Task: estimate the PET-OMAD-S (machine-learned potential) result for Al5P4As in I-4 (-3% biaxial strain in the (001) plane).
Answer: energy relative to the unstrained cell 13.91 meV/atom and mean in-plane stress, positive in tension -3.702 GPa

Task: estimate the DFT-LDA result for InGa3O6 in R3 (-1.5% biaxial strain in the (0001) plane).
Answer: energy relative to the unstrained cell 6.790 meV/atom and mean in-plane stress, positive in tension -6.926 GPa

Q: What does PET-OMat-S (machine-learned potential) give for NbMoAs2 in P-6m2 (shear strain of +2.4% between the [1-100] and [11-20] directions)?
A: The energy relative to the unstrained cell is 1.924 meV/atom and the shear stress is 1.561 GPa.

Task: estimate the PET-OMAD-S (machine-learned potential) result for ordered Hf0.5Ti0.5O2 in P-42_1m (-1% [100] uniaxial strain).
Answer: energy relative to the unstrained cell 0.298 meV/atom and uniaxial stress, positive in tension -1.049 GPa

Task: estimate the DFT (PBE) result for LuGa2AlO6 in Cm ((001) in-plane biaxial strain of -3%).
Answer: energy relative to the unstrained cell 19.68 meV/atom and mean in-plane stress, positive in tension -8.811 GPa

Q: What does PET-OMat-S (machine-learned potential) give for Ga4Al2P3As3 in Cm (+3% [010] uniaxial strain)?
A: The energy relative to the unstrained cell is 6.519 meV/atom and the uniaxial stress, positive in tension is 3.102 GPa.

Q: What does PET-OMAD-S+D3(BJ) (machine-learned potential) give for tritantalum pentanitride in Imm2 (+3% (001) biaxial strain, out-of-plane dimension fixed)?
A: The energy relative to the unstrained cell is 35.78 meV/atom and the mean in-plane stress, positive in tension is 15.79 GPa.

Task: estimate the PET-OMat-S (machine-learned potential) result for TiFeCoPt in P4mm (+3% strain along the [110] axis, no transverse cell relaxation).
Answer: energy relative to the unstrained cell 9.883 meV/atom and uniaxial stress, positive in tension 7.565 GPa

Task: estimate the PET-OMAD-S (machine-learned potential) result for sphalerite (zinc(II) sulfide) (-1.6% [001] uniaxial strain).
Answer: energy relative to the unstrained cell 0.791 meV/atom and uniaxial stress, positive in tension -0.839 GPa

Q: What does PET-OMat-S (machine-learned potential) give for RhCo3 in P-6m2 (+3.6% uniaxial strain along [0001], other dimensions held)?
A: The energy relative to the unstrained cell is 16.07 meV/atom and the uniaxial stress, positive in tension is 11.75 GPa.

Task: estimate the PET-OMat-S (machine-learned potential) result for BaIn2Al2 in Imm2 (+3.6% (001) biaxial strain, out-of-plane dimension fixed).
Answer: energy relative to the unstrained cell 17.54 meV/atom and mean in-plane stress, positive in tension 2.589 GPa

Q: What does PET-OMAD-S (machine-learned potential) give for CoNiSi2 in Pmc2_1 ((010) in-plane biaxial strain of +1.5%)?
A: The energy relative to the unstrained cell is 4.739 meV/atom and the mean in-plane stress, positive in tension is 4.306 GPa.